Calculated properties

the gas-phase dissociative ionization e⁻ + MoO2Cl(OiPr) → MoO2Cl⁺ + OiPr + 2 e⁻ was studied in r2SCAN-D4//ωB97X-D3(BJ) (remark: not checked against measurements), where its thermochemical threshold at 0 K equals 13.55 eV.
TiCl4* dissociation to TiCl3* + Cl* on the (110) face of the γ phase of TiAl, Al-terminated was studied in optB88-vdW//rev-vdW-DF2 (remark: the same calculation in rev-vdW-DF2 missed its lab check), where its activation energy from the adsorbed reactant equals 0.57 eV and its E_a,app (from the gas-phase reactant) equals -1.93 eV.
A N vacancy in wurtzite gallium nitride (space group P63mc) (charge 0, spin 1/2, about Cs symmetry) was studied in PBEsol on HSE06 geometries, where its N↑ − N↓ summed over all Ga atoms equals 0.62 electrons and its N↑ − N↓ summed over all N atoms equals 0.38 electrons.
Within RPBE, the C interstitial in Nb (niobium) (space group Im-3m) (remark: not checked against measurements) is found to have a relative formation energy of C (most stable site = 0) of 0.00 eV.
MoH2Cp2 adsorbed on Si-terminated Mo3Si(110) was studied in detailed balance with unit sticking on optB88-vdW//rev-vdW-DF2 (remark: the same calculation in rev-vdW-DF2 missed its lab check on binding energies), where its common logarithm of the desorption rate coefficient k_des in s⁻¹ at 200 °C equals 2.3, its common logarithm of the desorption rate coefficient k_des in s⁻¹ at 300 °C equals 5.0 and its common logarithm of the desorption rate coefficient k_des in s⁻¹ at 400 °C equals 6.9.
Within LAK on r2SCAN geometries, an O atom (bonded to 2 In and 1 Ga; 2.99 Å from the defect) at an O vacancy holding two H (charge +2; as one H on metal and a hydroxyl; the missing O was bonded to 1 In and 2 Ga; nearest metals Ga at 1.8 Å, Ga at 1.9 Å, In at 2.4 Å, Ga at 3.4 Å and In at 3.8 Å) in non-crystalline In-Ga oxide of metal composition In:Ga = 1:1 (remark: such values missed their lab check; a learned potential made the glass) is found to have an electric quadrupole coupling constant C_Q of the O-17 nucleus of 5.25 MHz.
Within r2SCAN, a Zn atom (bonded to 4 O; 2.57 Å from the defect) at interstitial H (charge +1; as a hydroxyl; nearest metals Zn at 2.5 Å, Zn at 2.6 Å, Zn at 2.6 Å, In at 2.7 Å and In at 3.2 Å) in amorphous InGaZnO4 of low density (5.24 g/cm³) (remark: such values missed their lab check; a learned potential made the glass; includes a lasting rearrangement of the glass) is found to have a ⁶⁷Zn quadrupole coupling C_Q (eQV_zz/h) of -22.0 MHz and an asymmetry parameter η of the electric field gradient tensor of 0.59.
Within r2SCAN, an In atom (bonded to 5 O; to 6 O without the defect; 2.61 Å from the defect) at an O vacancy (charge 0; the missing O was bonded to 4 In; nearest metals In at 1.6 Å, In at 2.0 Å, In at 2.2 Å, In at 2.6 Å and Ga at 3.7 Å) in a-InGaZnO (In:Ga:Zn = 4:1:1) (remark: not checked against measurements; a learned potential made the glass; it may ionize in a larger cell; with the core hole its sign may differ) is found to have an initial-state contribution to the In 1s binding energy shift from the average over In atoms in the defect-free film of 0.15 eV and an initial-state ΔBE(In 1s) vs. the same atom without the defect of 0.35 eV.
Within rev-vdW-DF2//r2SCAN+rVV10, the reaction [CH3S]* + MoCl5 → Cl* + [CH3S]MoCl4* at a full inhibitor layer of methanethiol (bound by MeSH → CH3S* + ½ H2; 8.1 per nm²) on bare W(110) surface (1.48 nm² cell) (remark: not checked against measurements; a product has no bond to the surface, and might desorb) is found to have an E(adsorbed products) − E(separated reactants) of -1.62 eV and a net reaction energy with reactants and products at infinite separation of -0.01 eV.
Within ωB97X-D3(BJ), the product complex of the gas-phase oxygen transfer Ir(acac)(CO)2 + N2O → IrO(acac)(CO)2 + N2 (singlet; acac: acetylacetonate) (remark: spin-contaminated) is found to have a S − S(separated reactants) at 298 K and 1 bar of -92.3 J/(mol K), a net Hirshfeld charge on the first reactant moiety of 0.42 e and a magnitude of the net spin population on the first reactant's atoms of 0.35.
Within ωB97M-V//ωB97X-D3(BJ), Br atom loss from gas-phase MoCl4Br⁻ to give MoCl4⁻ (remark: not checked against measurements; far from the other functionals) is found to have a dissociation energy at 0 K of 2.49 eV.
the formation of MoF6* and NH3* from Mo(NH3)F6* on the Mo/N-terminated (001) facet of β-phase Mo2N was studied in harmonic transition-state theory on r2SCAN+rVV10//rev-vdW-DF2 (remark: the same calculation in rev-vdW-DF2 missed its lab check on barriers; may include the slab's own magnetism; the program warned about an electronic state; a lower minimum than the products' lies just after the saddle), where its log10 of the reverse reaction rate per site in s⁻¹ at unit coverages and 300 °C equals 5.0.
The recoil ejection of O(CH3) from the surface of α-cristobalite SiO2(101) with 4.9 OCH3 per nm² (kick along the outward normal to the group O(CH3) as a whole, which has 1 O-Si bond to the surface and whose O lies 1.83 Å below the highest atom, 1.63 nm² cell at 0 K, one trajectory after a recoil of 7.224 eV) was studied in r2SCAN molecular dynamics, where its normal kinetic energy of O(CH3) at 177.69 fs equals 0.19 eV.
Within rev-vdW-DF2, CH3CHC(ads) → CH2CHC(ads) + H(ads) on NiSi(010) (Ni/Si termination, b < a < c) is found to have a transition-state C–H bond length for the bond being broken of 1.60 Å, a magnitude of the imaginary vibrational wavenumber at the saddle point, slab kept rigid of 806 cm⁻¹, a net Bader charge on the adsorbate in the activated complex of -1.51 e and a ZPE difference between transition state and initial state of -0.14 eV.
The reaction RuO4 → RuO3* + O* at a full inhibitor layer of isopropanol (bound by iPrOH → C3H7O* + ½ H2; 3.8 per nm²) on bare Ru(0001) (1.57 nm² cell, gas at 10 Pa) was studied in transition-state theory on r2SCAN+rVV10 (remark: not checked against measurements; an upper limit; the inhibitors move aside, over an unknown barrier; with estimated vibrations), where its log10 of the reactive sticking coefficient at 250 °C equals 0.0.
Within r2SCAN-D4//ωB97X-D3(BJ), the gas-phase dissociative electron attachment e⁻ + Ga(EtCp) → Ga⁻ + EtCp (remark: not checked against measurements; an atom's spin-orbit lowering may be too small) is found to have a thermochemical threshold at 0 K of 3.06 eV.
Within r2SCAN, Cu substituting for Co at the coincidence interface of Si-terminated CoSi2(111) with β-Si3N4(0001) (most stable site, one solute atom per 0.49 nm², matched at 4:1 surface cells, rotated by 0°, Si3N4 strained by -1.2% and -1.2%) (remark: an idealized interface, with no sites tried inside the Si3N4) is found to have a shortest Cu–Si interatomic distance involving the solute of 2.34 Å, a net Bader charge of the Cu solute of -0.50 e and a Voronoi volume of the Cu solute of 13.6 Å³.
polar orthorhombic (Pca21) ZrO2 with Ge on 3.12% of the cation sites and uncompensated vacancies on 3.12% of the O sites (stress-free, one quasi-random Zr31GeO62 cell, uniform polarization reversal with oxygen crossing the cation planes, through Pbcm) was studied in LDA (remark: not checked against measurements), where its ferroelectric switching barrier equals 118.0 meV per formula unit, its ΔE between final and initial polarization states, E_final − E_initial, with dopants kept on their original sites equals 19.4 meV per formula unit and its P_s along c (ΔP/2) equals 67.7 μC/cm².
Within rev-vdW-DF2, NH2 adsorbed on Pt(111) (1.29 nm² cell) (remark: a forced packing, past saturation; the thin slab's top layer has slid) is found to have a Φ(θ = 14.8 nm⁻²) of 2.36 eV and a mean Bader partial charge summed over each adsorbate, at 14.8 adsorbates per square nanometer of -0.31 e.
the reaction HfCl2(OH)(g) + e⁻ → HfCl2(g) + OH⁻(g) was studied in CCSD(T)//ωB97X-D3(BJ) (remark: not checked against measurements; spin-contaminated), where its thermochemical threshold at 0 K equals 3.87 eV.
Within rev-vdW-DF2, Cl abstraction from SiCl2N(C(CH3)(NCH(CH3)2))(CH(CH3)2)* by the Ni-terminated δ-Ni2Si(100) surface (axes b < a < c) to form SiClN(C(CH3)(NCH(CH3)2))(CH(CH3)2)* + Cl* (remark: the barrier may be too low, as DFT didn't follow the whole path) is found to have a transition-state Si–Cl bond length for the bond being broken of 3.03 Å, a magnitude of the imaginary vibrational wavenumber at the saddle point, slab kept rigid of 62 cm⁻¹, a net Bader charge on the adsorbate in the activated complex of -0.19 e and a ZPE difference between transition state and initial state of -0.03 eV.
Within optB88-vdW//rev-vdW-DF2, the reaction N(CH3)2* → CH3NCH2* + H* on Al/Ir-terminated IrAl(110) (remark: not checked against measurements) is found to have a ΔE_r (each adsorbed species calculated separately) of -0.45 eV.
the layered Ruddlesden-Popper perovskite Ba3Ti2O7 ((001) film at 0% biaxial strain, space group Fmm2, the ideal Ruddlesden-Popper cell's axes a ≤ b) was studied in PBEsol (remark: not checked against measurements; functionals disagree on how polar it is), where its mean polar displacement Δ_Ti along a equals 0.082 Å, its mean polar displacement Δ_Ti along b equals 0.082 Å and its average Ti polar off-centering along c equals 0.000 Å.
F on O's site in monoclinic HfO2 (space group P21/c) (on the O site with 3 Hf neighbours at a mean 2.08 Å, net spin 1 μB at charge 0 and 0 μB at charge -1) was studied in DD-r2SCAN, where its acceptor ionization energy (0/−) equals 6.21 eV and its (0/−) acceptor level below the conduction band equals 0.37 eV.
antipolar orthorhombic (Pbca) HfO2 with Sm on 6.25% of the cation sites and compensating vacancies on 1.56% of the O sites (stress-free, one quasi-random Hf30Sm2O63 cell) was studied in PBEsol (remark: not checked against measurements; 4f levels left out), where its calculated band gap (counting any defect levels) equals 4.0 eV.
Within r2SCAN, a molecule of O2 occupying an interstice in an amorphous oxide of In and Zn in the atomic ratio 1:1 (charge -1, as a superoxide ion, with O bonded to In at 2.42 Å, and O bonded to In at 2.25 Å, Zn at 2.41 Å) (remark: a learned potential made the glass) is found to have a r(O–O) of 1.330 Å, a maximum harmonic wavenumber ν̃_max of the defect atoms, host held fixed of 1131 cm⁻¹ and an avg. Bader charge per atom of that O of -0.42 e.
A Zn atom (bonded to 4 O; 3.17 Å from the defect) at interstitial H (charge -1; as H on metal; nearest metals Zn at 1.6 Å, In at 2.1 Å, Zn at 2.6 Å, Zn at 3.2 Å and Zn at 3.2 Å) in non-crystalline In-Zn oxide of metal composition In:Zn = 1:5 was studied in HSE06 on r2SCAN geometries (remark: such values missed their lab check; a learned potential made the glass; usually not the lowest form at this charge), where its ⁶⁷Zn quadrupole coupling C_Q (eQV_zz/h) equals -23.9 MHz.
Within HSE06+rVV10 on r2SCAN+rVV10 geometries, one Y atom on free-standing pristine monolayer 1H-WS2 (where it lands, in a periodic sheet of 81 atoms) is found to have a HOMO energy relative to the vacuum level on the atom's side of -3.92 eV and a bottom empty electronic level, measured from the vacuum level on the side where the atom sits of -3.44 eV.
Ga3Nb5 (space group I4/mcm) (r2SCAN structure) was studied in r2SCAN with spin–orbit coupling, where its areal ballistic conductance for transport normal to the (001) plane equals 0.431 ×10¹⁵ S/m², its areal ballistic conductance for transport normal to the (100) plane equals 0.248 ×10¹⁵ S/m², its areal ballistic conductance for transport normal to the (110) plane equals 0.250 ×10¹⁵ S/m², its areal ballistic conductance for transport normal to the (101) plane equals 0.417 ×10¹⁵ S/m² and its areal ballistic conductance for transport normal to the (111) plane equals 0.402 ×10¹⁵ S/m².
Substitutional N on the O site paired with substitutional N on the O site in wurtzite zinc oxide (space group P63mc) (charge +1, spin 1/2, about C1 symmetry, nucleus: Zn with 3 O at 1.92 to 1.93 Å and 1 N at 2.11 Å, 2.82 Å from the atom with the most spin) was studied in r2SCAN on HSE06 geometries (remark: this charge is never the stable one), where its ⁶⁷Zn quadrupolar coupling constant C_Q equals 39.9 MHz and its spin-up minus spin-down electron count in the atom's Voronoi cell equals 0.027 electrons.
the gas-phase reaction Si(CH3)3(OCH(CH2N(CH3)2)(CH3)) → CH3N(CH3)CH2C(CH3)O + SiH(CH3)3 was studied in ωB97M(2)//PBE0-D3(BJ) (remark: not checked against measurements), where its reaction enthalpy at 298 K equals 159.4 kJ mol⁻¹.
An F atom (bonded to 3 Mo of the surface) of adsorbed atomic F on Mo(110), with half a layer of O in threefold hollows (2×1) (coverage 0.89 per nm²) was studied in r2SCAN on r2SCAN+rVV10 geometries, where its net Bader charge of the fluorine atom in the ground state equals -0.71 e, its atoms-in-molecules (AIM) charge on F with the core vacancy present and its charge counted equals -0.06 e and its Bader electrons gained by the adsorbate upon core-hole creation (overestimates the charge transfer) equals 0.35.